{"compound": "LiCaAlN₂", "space_group": "P2₁/c, #14", "system": "600 K", "method": "r2SCAN", "frequency below which heat is carried in 100 nm grains (50%) [cm-1]": 113, "frequency below which heat is carried in 100 nm grains (90%) [cm-1]": 295}
{"compound": "InAlSnF6", "space_group": "Cm", "method": "r²SCAN+rVV10 and r²SCAN", "remark": "signs depend on the cell's orientation", "piezoelectric stress coefficient (e31) [C/m²]": -0.34, "piezoelectric stress coefficient (e32) [C/m²]": -0.35, "piezoelectric stress coefficient (e33) [C/m²]": -0.44, "piezoelectric stress coefficient (e35) [C/m²]": 0.11}
{"compound": "Sr₃WO₆ (tristrontium tungstate)", "space_group": "C2/m, #12", "system": "electrons in the conduction band", "method": "HSE06 + SOC", "highest power factor over relaxation time (with a coefficient of at least 100 microvolt per K, 300 K) [×10¹⁰ W/(m K² s)]": 12}
{"compound": "ZnIn₂O₄ (zinc indate)", "space_group": "Pnma, #62", "system": "300 K", "method": "r2SCAN", "frequency below which heat is carried (50%) [cm-1]": 57, "frequency below which heat is carried (90%) [cm-1]": 162}
{"compound": "MoO(PO4)", "space_group": "Cc", "method": "r²SCAN+U", "rms displacement at 298 K (O, a) [Å]": 0.099, "rms displacement at 298 K (O, b) [Å]": 0.092, "rms displacement at 298 K (O, c) [Å]": 0.098}
{"compound": "SrEr₂O₄", "space_group": "Pnma, #62", "method": "r2SCAN", "remark": "without LO-TO splitting", "top optical phonon [cm⁻¹]": 625}
{"compound": "6R-CaGe2", "space_group": "R-3m", "system": "electrons", "method": "r²SCAN + SOC", "remark": "The undoped crystal's own electrons and holes change the coefficient by 10 μV/K or more up to 10²¹ per cm³ at 300 K, up to 10²¹ at 600 K and up to 10²¹ at 900 K, and the second set's often at heavier doping and lower temperature too. Those values hang on the overlap, and on giving electrons and holes the same relaxation time. r2SCAN can close a real gap. HSE06 gives these bands no gap", "Seebeck coefficient at 600 K (doping 1e+18 per cm³) [μV/K]": -65, "Seebeck coefficient at 600 K (doping 1e+19 per cm³) [μV/K]": -66, "Seebeck coefficient at 600 K (doping 1e+20 per cm³) [μV/K]": -71, "Seebeck coefficient at 600 K (doping 1e+21 per cm³) [μV/K]": -74}
{"compound": "Cu₂Co(AsO₄)₂", "space_group": "P1̄, #2", "method": "r²SCAN+U and HSE06", "electronic permittivity": 3.57, "ionic permittivity": 5.67, "refractive index": 1.89, "birefringence": 0.144, "reflectance below the gap": 0.095, "electronic polarisability [Å³ per formula unit]": 17.0}